DFT results

Formula	Space group	Theory	Remark	Electron effective mass m* [m_0]
CuGaTeS	Cc, #9	HSE12s	-	0.16
Cs4Au2SbAs	Amm2, #38	PBEsol+D3(BJ)	-	0.35
CaMg3C4N8	R-3m, #166	r2SCAN meta-GGA	-	0.90
ScInAl2N4	P2/m	DFT (PBEsol)	doubtful	0.55
Li2AgAsS4	I-42m, #121	MS2	-	0.60
ScBiAs2O8	Pnc2	DFT (PBEsol)	doubtful: two programs disagree under PBEsol	1.29
Mg4TaNbN6	C2, #5	DFT-LDA	-	0.59
ordered BaSe0.8Te0.2	Immm, #71	rev-vdW-DF2	doubtful	0.37
CdCu2GeTeSe3	Cm, #8	HSE06 hybrid DFT	-	0.09
Na4GaI5	C2/m, #12	r2SCAN meta-GGA	doubtful	0.57
MgHgZn2Se4	I-42m	MS0	-	0.13
MgHgZn2O4	Pmm2, #25	r2SCAN meta-GGA	-	0.15
ScSeF	C2/m, #12	DFT-LDA	doubtful	2.22
InGaAl3N5	R3m, #160	DFT-LDA	-	0.25
Mg3Sn2Se5	R-3m, #166	r2SCAN meta-GGA	-	0.27
CsHSe	Ama2	r2SCAN meta-GGA	-	0.37